r²SCANh run on AlSb in F-43m finished: magnetic moment = 0.00 μB/atom
DFT (r2SCAN) run on PtIrSi in #216 finished: magnetic moment = 0.00 μB/atom